DFT results

r²SCAN+rVV10 gives AgMn2SnSe4 in I-42m a net magnetic moment μ of 1.13 μB/atom.
r²SCAN+rVV10 predicts that LaAmCl6 in P-6 has a net magnetic moment μ of 0.75 μB/atom.
r²SCAN+U predicts that Cu2Co3MnO8 in P4332 has a net magnetic moment μ of 0.14 μB/atom.
r2SCAN gives Cu3Pd3S8 in R-3m a net magnetic moment μ of 0.00 μB/atom.
r2SCAN predicts that Tl3Pu2VS6 in C2/m has a net magnetic moment μ of 1.00 μB/atom.
r2SCAN gives Ba12Sr6Ca in R-3 a net magnetic moment μ of 0.03 μB/atom.
r²SCAN+rVV10 predicts that Nb2WSe4S2 in R3m has a net magnetic moment μ of 0.00 μB/atom.
r²SCAN+U gives Li4Co3Ti3Sn2O16 in Cm a net magnetic moment μ of 0.04 μB/atom.
r²SCAN+U predicts that chromium vanadate-III has a net magnetic moment μ of 0.00 μB/atom.
r2SCAN gives Li4Re3O8 in R-3m a net magnetic moment μ of 0.00 μB/atom.
r2SCAN gives TiMn2Ga5 in I4/mmm a net magnetic moment μ of 0.74 μB/atom.
r2SCAN predicts that Sc5Al3 in C2/m has a net magnetic moment μ of 0.04 μB/atom.